Simulation summary

Task: estimate the r²SCAN result for an O atom (neighbours Ga at 1.88 Å (which has 4 O), Zn at 2.00 Å (3 O), Zn at 2.10 Å (4 O), In at 2.18 Å (5 O); 2.97 Å from the defect) at an O vacancy (charge +2; the missing O was bonded to 1 In, 1 Ga and 2 Zn; nearest metals Zn at 2.2 Å, In at 2.5 Å, Ga at 2.7 Å, Zn at 3.0 Å and In at 3.5 Å) in amorphous InGaZnO4 (cooled at 3 K/ps) (remark: such values missed their lab check; a learned potential made the glass; includes a lasting rearrangement of the glass).
Answer: quadrupole coupling C_Q of ¹⁷O -2.29 MHz and field-gradient asymmetry η 0.59